First-principles data

crystal & space group & method & formation energy per atom [eV/atom] \\
\hline
Sc3Ru4Sn & P4/mmm & r2SCAN meta-GGA & -0.54 \\
SnPdMgCa & #216 & r2SCAN+rVV10 & -0.52 \\